hexagonal lanthana (P-3m1), potassium interstitial (K_i) / r2SCAN with HSE06 band edges (remark: a lower state may be missing) / zero-phonon line energy E_ZPL for capture of a hole by the defect with charge 0 4.96 eV / d_FC (hole capture, initial charge state 0) 0.73 eV / mean phonon energy ħω for hole capture at q = 0 50 meV / lower bound on the HR factor for hole capture at charge 0 14.5 / classical activation barrier to radiationless hole capture at a centre of charge 0 6.15 eV / PL band width W(300 K) for hole capture by the 0 state 0.52 eV
AlN (aluminum nitride) (P6_3mc), H interstitial at the (0001) I2 stacking fault, charge +1 / HSE06 on r2SCAN geometries (remark: not checked against measurements) / minimum segregation energy over sites in the planar fault, for the side of the polar fault on which the defect has the lower energy, negative if bound to the fault -0.006 eV / minimum segregation energy over sites near the planar fault, for the side of the polar fault on which the defect has the lower energy, negative if bound to the fault -0.031 eV
biaxially strained (+3.0%) clean Si(001)-(2×1), reaction SiH2Cl2(g) → SiHCl2* + H* (dissociative adsorption) at the two atoms of one dimer (bare Si and bare Si), 2.51 nm² cell / transition-state theory on rev-vdW-DF2//r2SCAN+rVV10 (remark: r2SCAN+rVV10 missed its lab check on barriers) / log10 of the rate in s⁻¹ per unoccupied site for gas-phase reactant at 1 Torr crossing the barrier at 400 °C 2.3 / log10 of the rate in s⁻¹ per unoccupied site for gas-phase reactant at 1 Torr crossing the barrier at 600 °C 2.1 / log10 of the rate in s⁻¹ per unoccupied site for gas-phase reactant at 1 Torr crossing the barrier at 800 °C 2.0 / log10 of the rate in s⁻¹ per unoccupied site for gas-phase reactant at 1 Torr crossing the barrier at 1000 °C 2.0 / log10 of the rate constant in s⁻¹ from the adsorbed state at 400 °C 10.0 / log10 of the rate constant in s⁻¹ from the adsorbed state at 600 °C 10.3
otherwise clean Si(001)-2×1, with its top three layers of Ge, reaction Cl* + H* → HCl(g) (recombinative desorption) at the two atoms of one dimer (Ge-Cl and Ge-H), 2.36 nm² cell / RPBE//r2SCAN+rVV10 (remark: not checked against measurements) / reaction energy to the separated products 1.23 eV / ΔE(ads. products), pre-desorption reaction energy 1.51 eV / desorption energy E_des (gaseous product) -0.28 eV
the reaction SiClF2* → SiF2* + Cl* on Si-terminated TaSi2(10-12) / rev-vdW-DF2 (remark: not checked against measurements) / ΔE_rxn (species adsorbed separately) -0.13 eV
the gas-phase dissociative ionization e⁻ + HMe-amd → CH3NCCH3⁺ + NHMe + 2 e⁻, parent molecule: N,N'-dimethylacetamidine / PBE0-D3(BJ)//ωB97X-D3(BJ) / 0 K thermochemical threshold energy 9.49 eV
Pt in place of one Ru atom 2.2 Å below the Ru/Si-terminated CsCl-type RuSi(110) surface / rev-vdW-DF2 (remark: this method missed its lab check on pure metals) / Pt_Ru defect formation energy with chemical potentials from solid Pt and solid Ru 0.29 eV / E_seg (vs. equivalent site 4.2 Å deep, negative when this site is preferred) -0.35 eV
an extra Mo atom in hydrogenated amorphous carbon (a-C:H) with 36% H, charge 0, mean over cells / r²SCAN (remark: the glass is a bond-switching model; an electronic state is unsure) / Bader charge of Mo at the start of migration 1.36 e / total spin moment at the initial state (IS) of the hop 0 Bohr magnetons / d_NN(Mo) in the initial state of migration 1.92 Å / distortion energy of the amorphous matrix in the initial state of migration 4.21 eV
one NH3 molecule on free-standing graphene with a six-atom hole (one ring), in its physisorption well / rev-vdW-DF2 on r2SCAN+rVV10 geometries (remark: the molecule can also react with the sheet) / size of the largest atomic moment that opposes the main one (in its PAW sphere) 0.52 μB / size of the largest atomic moment (in its PAW sphere) 0.52 μB
gaseous RuF4, name: ruthenium tetrafluoride / PBE0-D3(BJ)//ωB97X-D3(BJ) / singlet energy relative to the quintet (without ZPE) 0.75 eV / quintet-to-triplet electronic energy change 0.62 eV
hydrogenated amorphous SiC with 42 atomic percent hydrogen (simulated as Si40C44H60), reaction Si-CH3 + H2 → Si-H + CH4 of one molecule with one Si-CH3 bond, mean over 3 typical bonds / r2SCAN on r2SCAN+rVV10 geometries (remark: barely checked against measurements; the glass is a bond-switching model; probably about 0.2 eV too low, to judge by coupled cluster on molecules) / ΔE‡ (relative to the separated gas molecule and glass) 3.03 eV / E_act with respect to the molecule's most favorable state next to the bond 2.84 eV
the Σ99 (557)[1-10] symmetric tilt grain boundary in fcc Ir / RPBE (remark: the same calculation in r2SCAN missed its lab check; a lower structure may exist) / grain-boundary energy, γ_GB 1.366 J/m²
asymmetric 61° (2 4 -3)/(-1 -5 3) GB in C54-phase TiSi2, with a the shortest axis and c the longest / r2SCAN + Landauer transport (remark: this method missed its lab check on pure metals' clean boundaries) / AR 2.13 fΩ m² / average reflection probability R for electrons incident from the (2 4 -3) grain 57.4 % / average reflection probability R for electrons incident from the (-1 -5 3) grain 56.8 % / Landauer–Büttiker conductance per unit area 0.2687 ×10¹⁵ S/m²
aqueous conversion of [Mn(C4H4O6)(H2O)3] (octahedral, sextet, ligand bound by 1 alcohol OH and 2 carboxyl O, protonated at alcohol O and coordinated alcohol O) to [Mn(C4H4O6)(H2O)5] (octahedral, sextet, ligand bound by 1 carboxyl O, protonated at alcohol O ×2), balanced by liquid water; ligand, in any protonation state: L-tartrate / ωB97M-V/SMD//B3LYP-D4 with 12 explicit outer waters and a learned potential's vibrations (remark: not checked against measurements; unsure by about 10 kJ/mol) / standard Gibbs energy change at 25 °C 4.0 kJ mol⁻¹
low-density amorphous InGaZnO4 (4.75 g/cm³), O atom (bonded to 1 In, 1 Ga and 1 Zn; to 1 In, 1 Ga and 2 Zn without the defect; 2.56 Å from the defect) at an O vacancy (charge +2; the missing O was bonded to 1 In, 1 Ga and 1 Zn; nearest metals Zn at 2.3 Å, In at 3.3 Å, Ga at 3.3 Å and In at 3.6 Å) / LAK on r2SCAN geometries (remark: such values missed their lab check; a learned potential made the glass) / ¹⁷O QCC (C_Q) -3.23 MHz
oxygen–xenon neutral-atom pair in isolation, lowest electronic state found, relative to the separate atoms / scalar-relativistic ωB97M-V (remark: not checked against measurements) / potential energy of interaction with the atoms 1.1 Å apart 43.57 eV / potential energy of interaction with the atoms 1.2 Å apart 25.41 eV / potential energy of interaction with the atoms 1.3 Å apart 14.45 eV / potential energy of interaction with the atoms 1.4 Å apart 7.962 eV / potential energy of interaction with the atoms 1.5 Å apart 4.215 eV / potential energy of interaction with the atoms 1.6 Å apart 2.134 eV